Relaxed structures from a DFT study of the reaction O-AlEt2* + H2O → O-AlEt(OH)* + C2H6 (co-reactant's ligand exchange; following O-H* + AlEt3 → O-AlEt2* + C2H6; the grafted Al is bonded to one O and one OH of the surface) on hydroxylated monoclinic HfO2(-111), with 2.3 terminal OH and 2.3 bridging OH per nm²

They can include metastable forms, forms that only their symmetry keeps from distorting, and reference structures, such as a clean host or a free molecule. Many lattices were held, and may come from another functional. Learned potentials proposed many of the starting structures, and made any amorphous part.

A slab (1 Al, 4 C, 21 H, 36 Hf and 78 O atoms), relaxed in r2SCAN+rVV10 with the first 45 atoms held:
140
Lattice="11.8704 0 0 -4.9449 11.0328 0 0 0 27.5" pbc="T T F"
H 5.751 0.775 6.004
H 0.148 4.439 6
H 6.411 8.122 6.001
O 6.536 0.742 6.556
O 0.933 4.409 6.553
O 7.196 8.091 6.554
H 7.313 2.317 6.789
H 1.708 5.995 6.787
H -3.897 9.674 6.787
O 7.827 3.063 7.194
O 2.221 6.74 7.193
O -3.384 10.418 7.194
O 10.59 0.437 7.717
O 4.985 4.115 7.717
O -0.62 7.793 7.717
O 4.18 0.523 7.891
O -1.425 4.201 7.891
O 4.84 7.878 7.891
O 1.743 1.992 8.309
Hf 9.5 2.307 8.263
O 8.008 5.67 8.308
Hf 3.895 5.984 8.263
O 2.403 9.348 8.307
Hf -1.71 9.662 8.263
Hf 6.26 0.164 8.485
O 8.253 0.694 8.528
Hf 3.756 2.563 8.468
Hf 0.655 3.841 8.484
O 2.648 4.372 8.528
Hf -1.849 6.241 8.467
Hf 6.92 7.519 8.484
O -2.957 8.05 8.527
Hf 4.416 9.918 8.467
Hf 0.508 0.409 8.787
Hf 6.774 4.087 8.787
Hf 1.168 7.764 8.787
O 5.817 2.115 9.188
O 0.213 5.793 9.187
O 6.478 9.47 9.187
O -0.555 2.245 9.378
O 5.71 5.923 9.378
O 0.105 9.6 9.378
O 8.502 3.201 9.728
O 2.897 6.879 9.728
O -2.708 10.556 9.728
O 3.704 2.772 10.438
O -1.906 6.445 10.433
O 4.36 10.119 10.434
O 6.613 0.163 10.787
O 1.007 3.826 10.786
O 7.272 7.504 10.78
O 0.204 0.297 10.937
O 6.474 3.973 10.941
O 0.864 7.655 10.938
Hf 5.484 1.982 11.296
Hf -0.112 5.659 11.292
Hf 6.155 9.331 11.291
Hf -0.272 2.277 11.539
Hf 5.996 5.957 11.544
O 4.22 0.416 11.598
O -1.383 4.091 11.607
O 4.886 7.768 11.616
Hf 0.39 9.64 11.551
O 9.614 1.685 11.673
Hf 8.514 3.502 11.746
O 4.021 5.359 11.68
O -1.583 9.038 11.682
Hf 2.904 7.176 11.755
Hf -2.696 10.847 11.758
Hf 8.361 0.109 11.98
Hf 2.757 3.796 11.989
Hf -2.85 7.473 11.982
O 1.764 1.795 12.349
O 8.032 5.478 12.35
O 2.422 9.158 12.344
O 7.229 1.952 12.534
O 1.632 5.63 12.496
O -3.974 9.301 12.5
O -1.063 6.681 12.838
O 5.211 10.363 12.835
O 4.552 2.991 12.862
O -0.298 2.526 13.569
O 5.985 6.21 13.575
O 0.38 9.94 13.577
O 8.804 3.532 13.906
O 3.197 7.201 13.916
O -2.407 10.867 13.925
O 2.417 3.668 14.073
O -3.18 7.335 14.08
O 3.099 11.023 14.078
Hf 1.459 1.678 14.49
Hf 7.731 5.372 14.508
Hf 2.11 9.048 14.514
Hf 7.594 1.946 14.737
O -0.016 5.067 14.725
O 6.253 8.749 14.723
Hf 4.482 3.221 14.832
Hf 1.983 5.607 14.79
Hf -1.115 6.887 14.804
Hf -3.618 9.285 14.795
Hf 5.155 10.557 14.799
O 5.618 1.412 14.858
O 0.234 0.093 15.001
Hf -1.258 3.477 15.033
O 6.521 3.774 15.004
Hf 4.999 7.151 15.034
O 0.893 7.434 14.966
Hf -0.592 10.816 15.102
O 9.633 1.584 15.421
O 4.054 5.251 15.404
O -1.554 8.914 15.409
O 3.24 1.676 15.504
O -2.344 5.336 15.57
O 3.928 9.018 15.56
O 1.113 10.007 16.035
O 0.414 2.717 16.085
O 6.684 6.4 16.089
H 0.934 3.47 16.483
H 7.197 7.156 16.491
O 1.689 5.011 16.717
O 7.952 8.697 16.722
O 7.436 1.365 16.813
H 8.343 1.366 17.146
H 5.099 2.739 17.297
H 2.471 4.987 17.278
H -3.135 8.66 17.279
H 3.749 0.377 17.452
Al 1.499 10.991 17.466
H 2.293 8.044 17.843
C 4.656 0.697 18.001
C 4.617 2.224 18.146
H 3.606 2.627 18.259
H 3.67 10.091 18.469
C 2.234 8.522 18.829
C 2.611 10.009 18.756
H 4.471 0.244 18.987
H 5.204 2.546 19.012
H 1.203 8.381 19.173
H 2.877 7.95 19.508
H 2.554 10.451 19.761

A slab (1 Al, 4 C, 21 H, 36 Hf and 78 O atoms), relaxed in r2SCAN+rVV10 with the first 45 atoms held:
140
Lattice="11.8704 0 0 -4.9449 11.0328 0 0 0 27.5" pbc="T T F"
H 5.751 0.775 6.004
H 0.148 4.439 6
H 6.411 8.122 6.001
O 6.536 0.742 6.556
O 0.933 4.409 6.553
O 7.196 8.091 6.554
H 7.313 2.317 6.789
H 1.708 5.995 6.787
H -3.897 9.674 6.787
O 7.827 3.063 7.194
O 2.221 6.74 7.193
O -3.384 10.418 7.194
O 10.59 0.437 7.717
O 4.985 4.115 7.717
O -0.62 7.793 7.717
O 4.18 0.523 7.891
O -1.425 4.201 7.891
O 4.84 7.878 7.891
O 1.743 1.992 8.309
Hf 9.5 2.307 8.263
O 8.008 5.67 8.308
Hf 3.895 5.984 8.263
O 2.403 9.348 8.307
Hf -1.71 9.662 8.263
Hf 6.26 0.164 8.485
O 8.253 0.694 8.528
Hf 3.756 2.563 8.468
Hf 0.655 3.841 8.484
O 2.648 4.372 8.528
Hf -1.849 6.241 8.467
Hf 6.92 7.519 8.484
O -2.957 8.05 8.527
Hf 4.416 9.918 8.467
Hf 0.508 0.409 8.787
Hf 6.774 4.087 8.787
Hf 1.168 7.764 8.787
O 5.817 2.115 9.188
O 0.213 5.793 9.187
O 6.478 9.47 9.187
O -0.555 2.245 9.378
O 5.71 5.923 9.378
O 0.105 9.6 9.378
O 8.502 3.201 9.728
O 2.897 6.879 9.728
O -2.708 10.556 9.728
O 3.697 2.766 10.434
O -1.903 6.443 10.434
O 4.363 10.124 10.435
O 6.609 0.146 10.784
O 1.007 3.827 10.783
O 7.274 7.518 10.786
O 0.208 0.295 10.94
O 6.468 3.978 10.938
O 0.866 7.653 10.937
Hf 5.491 1.981 11.292
Hf -0.109 5.655 11.292
Hf 6.147 9.335 11.292
Hf -0.269 2.279 11.544
Hf 0.388 9.63 11.542
O 4.223 0.412 11.614
O -1.378 4.09 11.617
Hf 5.995 5.962 11.551
O 4.88 7.771 11.598
O 9.627 1.68 11.675
O 4.02 5.361 11.681
O -1.597 9.039 11.671
Hf -2.698 10.855 11.749
Hf 8.51 3.497 11.752
Hf 2.91 7.171 11.759
Hf 8.359 0.12 11.981
Hf 2.754 3.796 11.985
Hf -2.849 7.466 11.98
O 8.031 5.48 12.336
O 1.767 1.798 12.352
O 2.423 9.15 12.352
O 7.236 1.951 12.491
O 1.634 5.627 12.504
O -3.983 9.307 12.536
O 4.541 3.005 12.837
O -1.053 6.687 12.838
O 5.212 10.351 12.85
O -0.281 2.527 13.576
O 5.982 6.255 13.574
O 0.357 9.867 13.576
O 8.805 3.516 13.911
O 3.205 7.2 13.939
O -2.412 10.881 13.911
O 2.423 3.656 14.082
O -3.166 7.345 14.077
O 3.076 11.024 14.065
Hf 1.466 1.691 14.51
Hf 7.721 5.363 14.497
Hf 2.124 9.037 14.499
O 5.585 1.381 14.717
O -0.009 5.071 14.723
Hf 7.585 1.927 14.788
Hf 4.489 3.206 14.803
Hf 1.99 5.608 14.802
Hf -1.109 6.881 14.803
O 6.268 8.764 14.843
Hf -3.624 9.293 14.75
Hf 5.143 10.581 14.812
O 0.252 0.093 15.013
Hf -1.265 3.474 15.033
O 6.498 3.75 14.954
O 0.895 7.45 15.005
Hf -0.603 10.827 15.036
Hf 5.019 7.131 15.111
O 9.656 1.571 15.404
O 4.055 5.23 15.405
O -1.597 8.938 15.443
O -2.332 5.337 15.549
O 3.905 9.059 15.528
O 3.26 1.655 15.57
O 6.739 6.313 16.011
O 0.419 2.724 16.091
O 1.07 10.073 16.088
H 0.933 3.475 16.498
H 1.587 10.825 16.489
O 7.28 1.343 16.715
O 1.692 5.031 16.73
O -3.856 8.712 16.832
H -2.971 8.745 17.22
H 8.051 1.331 17.29
H 2.469 5.012 17.298
H 4.368 7.832 17.342
Al 7.071 7.255 17.477
H 8.182 4.388 17.737
C 5.181 7.604 18.057
H 4.766 5.467 18.307
H -2.561 6.561 18.468
C 8.092 4.804 18.748
C 8.267 6.332 18.741
H 5.149 8.516 18.673
C 4.73 6.392 18.896
H 7.103 4.509 19.113
H 3.708 6.501 19.277
H 8.832 4.295 19.376
H 5.384 6.238 19.759
H 8.157 6.715 19.765

A slab (1 Al, 4 C, 21 H, 36 Hf and 78 O atoms), relaxed in r2SCAN+rVV10 with the first 45 atoms held:
140
Lattice="11.8704 0 0 -4.9449 11.0328 0 0 0 27.5" pbc="T T F"
H 5.751 0.775 6.004
H 0.148 4.439 6
H 6.411 8.122 6.001
O 6.536 0.742 6.556
O 0.933 4.409 6.553
O 7.196 8.091 6.554
H 7.313 2.317 6.789
H 1.708 5.995 6.787
H -3.897 9.674 6.787
O 7.827 3.063 7.194
O 2.221 6.74 7.193
O -3.384 10.418 7.194
O 10.59 0.437 7.717
O 4.985 4.115 7.717
O -0.62 7.793 7.717
O 4.18 0.523 7.891
O -1.425 4.201 7.891
O 4.84 7.878 7.891
O 1.743 1.992 8.309
Hf 9.5 2.307 8.263
O 8.008 5.67 8.308
Hf 3.895 5.984 8.263
O 2.403 9.348 8.307
Hf -1.71 9.662 8.263
Hf 6.26 0.164 8.485
O 8.253 0.694 8.528
Hf 3.756 2.563 8.468
Hf 0.655 3.841 8.484
O 2.648 4.372 8.528
Hf -1.849 6.241 8.467
Hf 6.92 7.519 8.484
O -2.957 8.05 8.527
Hf 4.416 9.918 8.467
Hf 0.508 0.409 8.787
Hf 6.774 4.087 8.787
Hf 1.168 7.764 8.787
O 5.817 2.116 9.188
O 0.213 5.793 9.187
O 6.478 9.47 9.187
O -0.556 2.245 9.378
O 5.71 5.923 9.378
O 0.104 9.6 9.378
O 8.502 3.201 9.728
O 2.897 6.879 9.728
O -2.708 10.556 9.728
O 3.699 2.767 10.434
O -1.906 6.441 10.434
O 4.364 10.127 10.437
O 6.612 0.147 10.786
O 1.006 3.826 10.78
O 7.273 7.518 10.787
O 0.208 0.295 10.941
O 6.47 3.978 10.939
O 0.864 7.653 10.937
Hf 5.493 1.981 11.293
Hf -0.11 5.653 11.291
Hf 6.145 9.337 11.295
Hf -0.27 2.279 11.544
Hf 0.389 9.632 11.539
O 4.222 0.413 11.606
O -1.38 4.09 11.615
Hf 5.996 5.962 11.552
O 4.88 7.77 11.598
O 9.626 1.681 11.679
O 4.022 5.36 11.681
O -1.597 9.04 11.673
Hf -2.697 10.857 11.746
Hf 8.509 3.498 11.755
Hf 2.909 7.17 11.757
Hf 8.362 0.118 11.989
Hf 2.754 3.795 11.983
Hf -2.85 7.464 11.98
O 1.767 1.8 12.35
O 8.028 5.48 12.344
O 2.425 9.149 12.35
O 7.237 1.951 12.497
O 1.631 5.624 12.499
O -3.981 9.307 12.534
O 4.543 3.004 12.839
O -1.054 6.686 12.835
O 5.213 10.346 12.861
O -0.28 2.531 13.575
O 5.985 6.261 13.578
O 0.363 9.881 13.569
O 8.802 3.522 13.916
O 3.199 7.19 13.926
O -2.407 10.887 13.906
O 2.425 3.658 14.081
O -3.167 7.345 14.078
O 3.078 11.022 14.073
Hf 1.466 1.694 14.508
Hf 7.715 5.37 14.514
Hf 2.121 9.032 14.491
O 5.589 1.389 14.726
O -0.013 5.071 14.719
Hf -3.616 9.301 14.737
Hf 7.588 1.929 14.791
Hf 4.489 3.21 14.805
Hf 1.987 5.607 14.795
Hf -1.11 6.879 14.799
Hf 5.142 10.576 14.832
O 6.278 8.767 14.859
O 0.255 0.097 15.005
Hf -1.267 3.474 15.032
O 6.498 3.756 14.968
O 0.893 7.448 15
Hf -0.597 10.832 15.032
Hf 5.014 7.138 15.103
O 9.659 1.572 15.403
O 4.05 5.236 15.41
O -1.577 8.939 15.42
O 3.901 9.03 15.508
O 3.261 1.658 15.569
O -2.336 5.34 15.56
O 6.72 6.33 16.036
O 0.417 2.723 16.089
O 1.073 10.071 16.085
H 0.93 3.479 16.492
H 1.593 10.823 16.484
O 7.294 1.334 16.718
O 1.682 5.022 16.722
O -3.775 8.725 16.814
H -2.868 8.729 17.148
H 8.077 1.309 17.278
H 2.465 4.987 17.28
H 5.74 10.088 17.329
Al 7.112 7.312 17.468
H 4.42 7.711 17.459
H 7.867 4.356 17.897
C 5.322 8.036 18.015
C 5.264 9.56 18.173
H 4.247 9.95 18.286
H -2.573 6.395 18.414
C 8.248 6.34 18.745
C 7.851 4.86 18.87
H 5.138 7.571 18.997
H 5.844 9.882 19.044
H 6.832 4.746 19.257
H 8.51 4.296 19.541
H 8.239 6.807 19.74

A slab (1 Al, 4 C, 23 H, 36 Hf and 79 O atoms), relaxed in r2SCAN+rVV10 with the first 45 atoms held:
143
Lattice="11.8704 0 0 -4.9449 11.0328 0 0 0 27.5" pbc="T T F"
H 5.751 0.775 6.004
H 0.148 4.439 6
H 6.411 8.122 6.001
O 6.536 0.742 6.556
O 0.933 4.409 6.553
O 7.196 8.091 6.554
H 7.313 2.317 6.789
H 1.708 5.995 6.787
H -3.897 9.674 6.787
O 7.827 3.063 7.194
O 2.221 6.74 7.193
O -3.384 10.418 7.194
O 10.59 0.437 7.717
O 4.985 4.115 7.717
O -0.62 7.793 7.717
O 4.18 0.523 7.891
O -1.425 4.201 7.891
O 4.84 7.878 7.891
O 1.743 1.992 8.309
Hf 9.5 2.307 8.263
O 8.008 5.67 8.308
Hf 3.895 5.984 8.263
O 2.403 9.348 8.307
Hf -1.71 9.662 8.263
Hf 6.26 0.164 8.485
O 8.253 0.694 8.528
Hf 3.756 2.563 8.468
Hf 0.655 3.841 8.484
O 2.648 4.372 8.528
Hf -1.849 6.241 8.467
Hf 6.92 7.519 8.484
O -2.957 8.05 8.527
Hf 4.416 9.918 8.467
Hf 0.508 0.409 8.787
Hf 6.774 4.087 8.787
Hf 1.168 7.764 8.787
O 5.817 2.116 9.188
O 0.213 5.793 9.187
O 6.478 9.47 9.187
O -0.556 2.245 9.378
O 5.71 5.923 9.378
O 0.104 9.6 9.378
O 8.502 3.201 9.728
O 2.897 6.879 9.728
O -2.708 10.556 9.728
O 3.699 2.76 10.437
O -1.909 6.442 10.431
O 4.357 10.113 10.436
O 6.611 0.157 10.79
O 1.005 3.822 10.785
O 7.269 7.507 10.784
O 0.206 0.297 10.937
O 6.47 3.969 10.937
O 0.866 7.659 10.941
Hf 5.487 1.979 11.29
Hf -0.112 5.656 11.288
Hf 6.155 9.332 11.292
Hf -0.272 2.272 11.542
Hf 5.992 5.953 11.541
O 4.225 0.413 11.622
O -1.381 4.088 11.612
O 4.886 7.769 11.629
Hf 0.392 9.638 11.575
O 9.613 1.683 11.674
Hf 8.514 3.499 11.743
O 4.015 5.361 11.672
O -1.583 9.038 11.688
Hf 2.899 7.182 11.759
Hf -2.693 10.849 11.757
Hf 8.358 0.105 11.983
Hf 2.752 3.799 11.98
Hf -2.853 7.471 11.98
O 8.028 5.471 12.341
O 1.769 1.791 12.355
O 2.421 9.16 12.363
O 7.227 1.95 12.531
O 1.627 5.634 12.492
O -3.965 9.31 12.504
O 4.557 3.001 12.846
O -1.067 6.676 12.826
O 5.213 10.373 12.829
O -0.287 2.518 13.571
O 5.969 6.176 13.572
O 0.38 9.915 13.61
O 8.801 3.528 13.903
O 3.179 7.2 13.921
O -2.4 10.883 13.955
O 2.419 3.677 14.059
O -3.211 7.311 14.067
O 3.097 11.024 14.084
Hf 1.467 1.686 14.506
Hf 7.728 5.367 14.502
Hf 2.083 9.056 14.548
Hf 7.597 1.944 14.732
O -0.009 5.052 14.714
O 6.25 8.738 14.679
Hf 4.49 3.251 14.805
Hf 1.979 5.608 14.793
Hf -1.124 6.864 14.789
Hf -3.617 9.273 14.79
Hf 5.162 10.553 14.792
O 5.614 1.42 14.855
O 0.239 0.088 14.995
Hf -1.256 3.47 15.028
O 6.523 3.77 15.016
Hf 4.994 7.153 15.015
O 0.89 7.431 15.012
Hf -0.612 10.868 15.12
O -1.564 8.831 15.335
O 9.651 1.582 15.407
O 4.048 5.254 15.411
O 3.261 1.742 15.532
O 3.932 9.014 15.542
O -2.346 5.322 15.569
O 0.414 2.716 16.09
O 6.67 6.397 16.081
O 1.114 10.073 16.12
H 0.935 3.47 16.486
H 7.174 7.156 16.485
O 1.687 4.999 16.72
O 7.87 8.708 16.709
O 7.498 1.379 16.802
H 8.424 1.439 17.079
H -1.336 9.588 17.161
O -1.466 10.553 17.175
H 2.48 4.959 17.263
H -3.381 8.808 17.435
Al 1.773 10.925 17.561
H -0.837 10.944 17.831
H 3.983 9.648 17.907
H 4.642 1.405 18.58
C 3.182 9.988 18.575
C 5.435 0.702 18.89
H 2.774 9.058 19.001
H 9.193 0.725 19.321
H 6.194 1.4 19.282
C 3.788 10.838 19.704
H -0.803 10.182 19.785
C 0.007 10.866 20.066
H 4.57 10.31 20.26
H 7.979 0.117 20.434
H 0.819 10.238 20.443
H 4.578 0.427 20.906

A slab (1 Al, 4 C, 23 H, 36 Hf and 79 O atoms), relaxed in r2SCAN+rVV10 with the first 45 atoms held:
143
Lattice="11.8704 0 0 -4.9449 11.0328 0 0 0 27.5" pbc="T T F"
H 5.751 0.775 6.004
H 0.148 4.439 6
H 6.411 8.122 6.001
O 6.536 0.742 6.556
O 0.933 4.409 6.553
O 7.196 8.091 6.554
H 7.313 2.317 6.789
H 1.708 5.995 6.787
H -3.897 9.674 6.787
O 7.827 3.063 7.194
O 2.221 6.74 7.193
O -3.384 10.418 7.194
O 10.59 0.437 7.717
O 4.985 4.115 7.717
O -0.62 7.793 7.717
O 4.18 0.523 7.891
O -1.425 4.201 7.891
O 4.84 7.878 7.891
O 1.743 1.992 8.309
Hf 9.5 2.307 8.263
O 8.008 5.67 8.308
Hf 3.895 5.984 8.263
O 2.403 9.348 8.307
Hf -1.71 9.662 8.263
Hf 6.26 0.164 8.485
O 8.253 0.694 8.528
Hf 3.756 2.563 8.468
Hf 0.655 3.841 8.484
O 2.648 4.372 8.528
Hf -1.849 6.241 8.467
Hf 6.92 7.519 8.484
O -2.957 8.05 8.527
Hf 4.416 9.918 8.467
Hf 0.508 0.409 8.787
Hf 6.774 4.087 8.787
Hf 1.168 7.764 8.787
O 5.817 2.116 9.188
O 0.213 5.793 9.187
O 6.478 9.47 9.187
O -0.556 2.245 9.378
O 5.71 5.923 9.378
O 0.104 9.6 9.378
O 8.502 3.201 9.728
O 2.897 6.879 9.728
O -2.708 10.556 9.728
O 3.699 2.762 10.437
O -1.909 6.441 10.433
O 4.365 10.119 10.433
O 6.61 0.165 10.789
O 1.003 3.823 10.785
O 7.273 7.506 10.784
O 0.206 0.297 10.937
O 6.472 3.97 10.939
O 0.861 7.654 10.941
Hf 5.484 1.979 11.294
Hf -0.114 5.659 11.29
Hf 6.158 9.333 11.292
Hf -0.273 2.273 11.543
Hf 5.995 5.955 11.541
O 4.221 0.415 11.611
O -1.382 4.088 11.616
O 4.889 7.767 11.617
Hf 0.389 9.64 11.573
O 9.612 1.684 11.668
Hf 8.514 3.5 11.745
O 4.019 5.358 11.669
Hf 2.904 7.176 11.747
O -1.586 9.038 11.685
Hf -2.692 10.85 11.76
Hf 8.361 0.107 11.975
Hf 2.753 3.796 11.98
Hf -2.851 7.472 11.983
O 8.032 5.472 12.348
O 2.436 9.159 12.322
O 1.758 1.793 12.356
O 7.229 1.952 12.536
O 1.63 5.628 12.492
O -3.967 9.31 12.507
O -1.067 6.678 12.834
O 5.215 10.367 12.835
O 4.55 3.002 12.85
O -0.314 2.501 13.58
O 5.982 6.194 13.572
O 0.387 9.909 13.595
O 8.79 3.522 13.907
O 3.197 7.197 13.903
O -2.4 10.891 13.959
O 2.409 3.666 14.06
O -3.192 7.324 14.077
O 3.102 11.017 14.072
Hf 1.456 1.684 14.503
Hf 7.726 5.364 14.505
Hf 2.113 9.03 14.488
Hf 7.574 1.931 14.73
O -0.028 5.049 14.718
O 6.257 8.746 14.706
O 5.594 1.401 14.811
Hf 4.477 3.227 14.815
Hf 1.972 5.603 14.776
Hf -1.121 6.879 14.798
Hf -3.616 9.283 14.792
Hf 5.154 10.555 14.799
O 0.228 0.093 15.013
Hf -1.275 3.467 15.036
O 6.515 3.764 15.019
Hf 4.998 7.156 15.018
O 0.889 7.413 14.953
Hf -0.607 10.815 15.166
O 4.041 5.257 15.387
O -1.561 8.888 15.392
O 9.588 1.584 15.454
O 3.223 1.733 15.558
O -2.354 5.327 15.572
O 3.943 9.009 15.557
O 1.188 9.947 16.029
O 0.396 2.717 16.098
O 6.67 6.397 16.091
H 0.912 3.481 16.48
H 7.187 7.153 16.487
O 1.674 5.009 16.71
O 7.946 8.695 16.72
O 7.306 1.338 16.834
O 4.548 0.228 17.32
H 8.166 1.42 17.266
H 2.462 4.968 17.259
H -3.132 8.663 17.266
Al 1.38 10.952 17.442
H 5.352 2.832 17.522
H 4.038 0.989 17.612
H 4.724 4.482 17.629
H 2.87 2.756 18.114
C 4.897 3.566 18.201
C 3.627 3.035 18.856
H 5.67 3.794 18.94
H 2.997 9.71 18.932
C 2.133 10.359 19.139
H 3.83 2.158 19.48
H 3.174 3.785 19.51
H 1.408 9.705 19.641
H 8.291 1.079 19.668
C 7.501 0.451 20.097
H 6.667 1.12 20.336
H 7.888 0.071 21.048

A slab (1 Al, 4 C, 23 H, 36 Hf and 79 O atoms), relaxed in r2SCAN+rVV10 with the first 45 atoms held:
143
Lattice="11.8704 0 0 -4.9449 11.0328 0 0 0 27.5" pbc="T T F"
H 5.751 0.775 6.004
H 0.148 4.439 6
H 6.411 8.122 6.001
O 6.536 0.742 6.556
O 0.933 4.409 6.553
O 7.196 8.091 6.554
H 7.313 2.317 6.789
H 1.708 5.995 6.787
H -3.897 9.674 6.787
O 7.827 3.063 7.194
O 2.221 6.74 7.193
O -3.384 10.418 7.194
O 10.59 0.437 7.717
O 4.985 4.115 7.717
O -0.62 7.793 7.717
O 4.18 0.523 7.891
O -1.425 4.201 7.891
O 4.84 7.878 7.891
O 1.743 1.992 8.309
Hf 9.5 2.307 8.263
O 8.008 5.67 8.308
Hf 3.895 5.984 8.263
O 2.403 9.348 8.307
Hf -1.71 9.662 8.263
Hf 6.26 0.164 8.485
O 8.253 0.694 8.528
Hf 3.756 2.563 8.468
Hf 0.655 3.841 8.484
O 2.648 4.372 8.528
Hf -1.849 6.241 8.467
Hf 6.92 7.519 8.484
O -2.957 8.05 8.527
Hf 4.416 9.918 8.467
Hf 0.508 0.409 8.787
Hf 6.774 4.087 8.787
Hf 1.168 7.764 8.787
O 5.817 2.115 9.188
O 0.213 5.793 9.187
O 6.478 9.47 9.187
O -0.555 2.245 9.378
O 5.71 5.923 9.378
O 0.105 9.6 9.378
O 8.502 3.201 9.728
O 2.897 6.879 9.728
O -2.708 10.556 9.728
O 3.71 2.774 10.436
O -1.904 6.454 10.432
O 4.358 10.126 10.437
O 6.622 0.163 10.797
O 1.008 3.829 10.779
O 7.269 7.508 10.786
O 0.204 0.298 10.94
O 6.476 3.971 10.944
O 0.864 7.657 10.939
Hf 5.493 1.979 11.296
Hf -0.113 5.659 11.289
Hf 6.139 9.343 11.31
Hf -0.272 2.28 11.533
Hf 5.996 5.961 11.541
O 4.223 0.416 11.585
O -1.389 4.094 11.583
O 4.88 7.764 11.611
Hf 0.395 9.645 11.553
O 9.619 1.684 11.689
Hf 8.514 3.499 11.744
O 4.021 5.359 11.676
O -1.582 9.037 11.682
Hf -2.692 10.85 11.749
Hf 2.9 7.176 11.755
Hf 8.381 0.096 12.01
Hf 2.759 3.801 11.978
Hf -2.851 7.472 11.978
O 1.769 1.801 12.331
O 8.034 5.48 12.346
O 2.417 9.156 12.355
O 7.234 1.947 12.55
O 1.624 5.626 12.495
O -3.969 9.303 12.503
O -1.071 6.671 12.845
O 4.554 2.988 12.861
O 5.193 10.326 12.866
O -0.277 2.593 13.552
O 5.99 6.217 13.575
O 0.372 9.942 13.583
O 8.802 3.549 13.901
O 3.188 7.182 13.904
O -2.37 10.877 13.904
O 2.425 3.679 14.064
O -3.191 7.344 14.087
O 3.101 11.019 14.12
Hf 1.469 1.695 14.455
Hf 7.732 5.373 14.496
Hf 2.102 9.039 14.517
Hf 7.594 1.952 14.743
Hf -3.614 9.315 14.739
O 0.241 0.12 14.821
Hf 4.482 3.225 14.83
O -0.016 5.077 14.759
Hf 1.98 5.604 14.794
Hf -1.121 6.894 14.809
O 6.26 8.749 14.774
O 5.617 1.415 14.868
Hf 5.133 10.555 14.902
Hf -1.264 3.488 15.022
O 6.522 3.78 15.007
Hf 4.985 7.155 15.026
O 0.886 7.432 14.971
Hf -0.59 10.824 15.109
O 9.631 1.626 15.42
O 4.059 5.254 15.41
O -1.592 8.916 15.422
O 3.235 1.683 15.502
O -2.353 5.348 15.571
O 3.898 8.961 15.556
O 1.1 9.991 16.049
O 0.393 2.675 16.093
O 6.678 6.394 16.105
H 0.921 3.422 16.493
H 7.173 7.119 16.533
O 1.706 4.967 16.716
O 7.432 1.34 16.81
O -3.98 9.04 16.777
H 6.593 9.967 17.136
O 5.798 10.592 17.083
H 11.125 0.444 17.184
H 8.328 1.339 17.171
H 5.108 2.752 17.298
H 2.505 4.93 17.251
H -3.202 9.04 17.344
H 3.712 0.418 17.454
Al 1.472 10.985 17.474
C 4.631 0.715 17.995
C 4.627 2.241 18.15
H 3.627 2.669 18.28
H 3.416 9.644 18.422
C 2.55 10.143 18.879
H 4.456 0.259 18.982
H 5.235 2.544 19.009
H 1.967 9.337 19.348
H 8.623 0.868 19.554
C 7.977 0.082 19.966
H 7.141 0.594 20.456
H 3.61 10.622 20.756
